DFT results

Within r2SCAN, the strontium magnesium tin sulfide Sr2MgSnS5 in Cmc21 is found to have an average Bader charge of Sr of 1.55 e, an average Bader charge of Mg of 1.69 e, an average Bader charge of Sn of 1.57 e and an average Bader charge of S of -1.27 e.
Ba3Mo2O8 in C2 was studied in r2SCAN+U, where its average Bader charge of Ba equals 1.63 e, its average Bader charge of Mo equals 2.41 e and its average Bader charge of O equals -1.21 e.